DFT results

HfRuPtSi2 (I-4m2)
functional: PET-OMat-S (machine-learned potential)
lowest zone-centre optic mode frequency (negative when imaginary): 66.73 cm-1

KMgAgSe2 (C2/m), Ga substituting for Mg, 1 in 6
functional: DFT-PBEsol
calculated max. energy gap near E$_{F}$: 1.315 eV
calculated energy gap between occupied and unoccupied states: 0.000 eV

CsNiCl3-type CoRbCl$_{3}$, (11$\bar{2}$0) surface plane, 10.4-Å-thick slab
functional: r²SCAN+rVV10
remark: doubtful: it includes the strain energy of another functional's geometry
surface energy γ: 0.24 J/m²

Mo$_{2}$Zn$_{3}$O$_{9}$ (P2$_{1}$/m), H dopant on an O site (site 7 of 7), 1/18 substitution
functional: DFT-PBEsol
remark: doubtful: two programs disagree under PBEsol
maximum site-projected spin moment: 0.417 Bohr magnetons

SnSc$_{2}$N (R$\bar{3}$m), (11$\bar{2}$0) surface plane, 6.5-Å-thick slab
functional: r²SCAN+D3(BJ)
surface energy γ: 1.78 J/m²

Al$_{3}$Ir (P6$_{3}$/mmc), (0001) surface plane, 15.5-Å-thick slab
functional: rMS-RPBEl
density of electronic states g(E) within roughly 0.2 eV on either side of the Fermi level: 0.482 states/eV per atom

Cd4ZnS4Se (Imm2), (010) surface, 4.1 Å film
functional: hybrid DFT (HSE06)
VBM depth below vacuum: 6.36 eV

ZrTiCrN$_{3}$ (I4mm), (110) surface plane, 6.5-Å-thick slab
functional: hybrid DFT (HSE06)
remark: doubtful: it includes the strain energy of another functional's geometry
surface energy γ: 0.96 J/m²